Calculated properties

We ran r2SCAN on an O atom (neighbours Ga at 1.80 Å (which has 4 O), Ga at 1.82 Å (4 O), Zn at 1.97 Å (5 O)) in amorphous Ga-Zn oxide (Ga:Zn = 5:1) (defect-free, quenched sample 7) (remark: not checked against measurements; a learned potential made the glass) and found that its initial-state O 1s core-level shift (CLS) from the mean O binding energy in the defect-free film is -0.43 eV.
When a Br dopant on an O site (Br$_{O}$) in ZrHfO$_{4}$ (P2$_{1}$) (an ordered alloy, on the 2a site with 2 Zr + 1 Hf + 1 O neighbours at a mean 2.21 Å) is calculated with HSE06 (remark: the carriers may be the host's own; this method missed its lab check on levels), the ZPL (h⁺ capture at q = 0) is 5.00 eV, the relaxation energy for hole capture in charge state 0 is 0.76 eV, the mean phonon energy E$_{ph}$ for capture of a hole by the 0 charge state is 70 meV, the lower-bound estimate of the Huang–Rhys parameter S for hole trapping in charge state 0 is 10.9, the classical activation energy for non-radiative capture of a hole by the defect with charge 0 is 5.93 eV and the vertical emission energy for radiative hole capture by the 0 state is 4.24 eV.
We ran PBEsol on HSE06 geometries on N on O's site next to N on O's site in ZrSiO4 (I41/amd) (charge -1, spin 1/2, about C1 symmetry, nucleus: O with 1 Si at 1.62 Å and 2 Zr at 2.21 to 2.24 Å, 2.87 Å from the atom with the most spin) (remark: this charge is never the stable one; the sign means little, as η is near 1) and found that its ¹⁷O quadrupole coupling constant is 2.36 MHz.
When a surface Pd atom (bonded to 9 Pd, and to F of the adsorbate; level with the adsorbate-free surface's top heavy atom; one of 6 alike) beside reacted F2 (split into 2 × F (on Pd)) on bare Pd(111) slab (coverage 0.95 per nm²) is calculated with r2SCAN on r2SCAN+rVV10 geometries (remark: other products may be lower), the atoms-in-molecules (AIM) charge on Pd in the ground state is 0.15 e, the final-state Bader charge of Pd, including the core-hole charge is 0.29 e and the peak-to-peak variation of the initial-state palladium 3d5/2 shift among like atoms is 0.06 eV.